Calculated properties

crystal & symmetry & method & valence-band spin splitting [meV] & conduction-band spin splitting Δc [meV] \\
\hline
K2CaZr3O8 & R3m & r2SCAN with spin–orbit coupling & 1 & 0.00 \\